Simulation summary

When a nanosheet of InSe (+1.6% uniaxial strain along a shortest lattice vector) is calculated with GGA-PBEsol, the strain-induced change in total energy is 1.213 meV/atom and the uniaxial membrane stress (negative in compression) is 0.763 N/m.